Computed values

Q: What does DFT-HSE06 give for Rb2KNa3F6 (space group C2, No. 5)?
A: The conduction-band effective mass is 0.55 mₑ.